VTaSi6C8 (Pm, monoclinic), -3% [100] uniaxial strain by DFT-PBEsol → net magnetization 0.05 Bohr magnetons per atom
breathing pyrochlore Cr4InCuSe8, parallel spin alignment by DFT-HSE06 → net magnetization 0.86 Bohr magnetons per atom
Nb3Bi4LiO14 (C2/c, monoclinic), +1.5% shear, axes [001] and [010] by DFT-r2SCAN → hole effective mass mh* harmonically averaged over directions 1.287 m₀, E(ε) − E(0) 0.521 meV atom⁻¹, shear stress component 0.805 GPa
PbGe7SeTe7 (Cm) by SevenNet-0 (machine-learned potential) → volume 29.0 Å3/atom